Calculated properties

1. GaIn8Si (space group No. 1): HSE06 (remark: doubtful: the cell and its end members may not have kept one structure) mixing enthalpy with respect to P-1 In4Ga and P-1 In4Si 11.81 meV per atom